- ZrCeCa2As4 in P2/m, #10: r²SCAN energy offset between the first and second valence bands 0.00 eV
- Be2Ge2As3P in C2: r²SCAN energy offset between the first and second valence bands 0.00 eV
- Na2NiO3 in Fddd: r2SCAN+U energy offset between the first and second valence bands 0.00 eV
- Ga2MgTe4 in R-3m, #166: r2SCAN+rVV10 energy offset between the first and second valence bands 0.00 eV
- ReRa2NaO6 in Fm-3m, #225: r²SCAN energy offset between the first and second valence bands 0.00 eV
- LaTlK2O4 in P2/m, #10: r²SCAN energy offset between the first and second valence bands 0.00 eV
- C10H6Cl4O2P2 in P2_1, #4: r2SCAN+rVV10 energy offset between the first and second valence bands 0.00 eV
- Cs2PoS2 in Cmc21: r2SCAN+rVV10 energy offset between the first and second valence bands 0.18 eV
- SnHg2F6 in P-1, #2: r2SCAN+rVV10 energy offset between the first and second valence bands 1.81 eV
- CsCl3 in R-3m: r2SCAN+rVV10 energy offset between the first and second valence bands 0.00 eV
- YF3 (yttrium fluoride) in Pm-3m, #221: r²SCAN energy offset between the first and second valence bands 0.00 eV
- K2Te4O9 in P21/c: r²SCAN energy offset between the first and second valence bands 0.00 eV
- ordered LaBr0.5Cl2.5 in Pm, #6: r2SCAN+rVV10 energy offset between the first and second valence bands 0.03 eV
- C24H30Cl2N2O6 in P-1: r2SCAN+rVV10 energy offset between the first and second valence bands 0.02 eV
- Zr2BaNaF11 in I4_1/a, #88: r²SCAN energy offset between the first and second valence bands 0.00 eV
- PrSI in R-3m, #166: r2SCAN+rVV10 energy offset between the first and second valence bands 0.51 eV
- LiGeTaO5 in C2/c, #15: r²SCAN energy offset between the first and second valence bands 0.22 eV
- Cu3FrO2 in P-3m1, #164: r²SCAN energy offset between the first and second valence bands 0.00 eV
- RhGa2Ac3O9 in P-3m1, #164: r²SCAN energy offset between the first and second valence bands 0.00 eV
- UPdBa2O6 in C2/m, #12: r²SCAN energy offset between the first and second valence bands 0.12 eV
- Na2Ca3B5O8(SO4)2(OH)2Cl in C2/c: r²SCAN energy offset between the first and second valence bands 0.00 eV
- CsCaBr3 (cesium calcium bromide) in I4/mcm, #140: r2SCAN+rVV10 energy offset between the first and second valence bands 0.00 eV
- ThNa2Cs2Se4 in C2/m, #12: r2SCAN+rVV10 energy offset between the first and second valence bands 0.01 eV
- LuNa9Si4S12 in C2, #5: r²SCAN energy offset between the first and second valence bands 0.14 eV
- Ag2CdBr2Cl2 in Pmn21: r2SCAN+rVV10 energy offset between the first and second valence bands 0.03 eV
- Li2Tl2ThS4 in C2/m: r²SCAN energy offset between the first and second valence bands 0.40 eV
- C12H4Br4O2 in P21/c: r2SCAN+rVV10 energy offset between the first and second valence bands 0.00 eV
- C22H26CdN8O6 in P-1, #2: r2SCAN+rVV10 energy offset between the first and second valence bands 0.20 eV
- ordered Na2Se0.8S0.2 in I4/m, #87: r2SCAN+rVV10 energy offset between the first and second valence bands 0.00 eV
- RbLi2CuSe2 in I4/mmm: r2SCAN+rVV10 energy offset between the first and second valence bands 0.00 eV
- PtCaCl6 in C2/c, #15: r2SCAN+rVV10 energy offset between the first and second valence bands 0.00 eV
- Zn3YP3 in P6_3/mmc, #194: r²SCAN energy offset between the first and second valence bands 0.00 eV